Simulation summary

compound & symmetry & system & expt. & functional & remark & result \\
\hline
FrPb2F5 & I4/mmm & - & - & r2SCAN meta-GGA & doubtful: two programs disagree under PBEsol & static dielectric constant 23 \\
ZnAl2Te4 & P-42m & - & ZnAl2Te4 (phase not stated): density = 4.95 g/cm³ (structure assignment uncertain) & r2SCAN meta-GGA & - & a 5.945 Å; unit-cell edge length c 6.100 Å; density 4.850 g/cm^3; nearest-neighbor distance averaged over all atoms 2.647 Å \\
In2Ga3As4P & I-4m2 & - & - & PET-MAD-S 1.6 (machine-learned potential) & without LO-TO splitting & top zone-centre optical mode 331 cm⁻¹ \\
SnZn3SSe3 & Pmm2 & - & - & AM05 & doubtful: it includes the strain energy of another functional's geometry & formation energy per atom -0.5 eV atom⁻¹ \\
MoAl & Fd-3m & - & - & SevenNet-0 (machine-learned potential) & without LO-TO splitting & top zone-centre optical mode 287 cm⁻¹ \\
FrAu2CuS2 & C2/m & - & - & HSE06 hybrid DFT & - & calculated electronic band gap 2.2 eV \\
YLu3Ni4Sb4 & P-43m & - & - & r2SCAN+rVV10 & - & volume per atom 20 Å³ per atom \\
SrCdSn2O6 & R3 & - & - & r2SCAN meta-GGA & - & highest Γ-point phonon frequency of the simulation cell 633.5 cm⁻¹; mixing enthalpy with respect to R-3 CdSnO3 and R-3 SrSnO3 -1.009 meV/atom \\
HfTiZn2 & P4mm & - & - & DFT (PBEsol) & - & θ_D from the mean sound velocity 326.3 K \\
Sc2GaN3 & P3m1 & fixed In2GaN3 cell & - & PET-OMAD-S (machine-learned potential) & without LO-TO splitting & top zone-centre optical mode 612 cm⁻¹ \\
SbTlF6 & R-3 & - & - & HSE06 hybrid DFT & - & volume per atom 26 Å³ per atom \\
YAuSTe & R-3m & - & - & rVV10 & - & bulk modulus K 45 GPa \\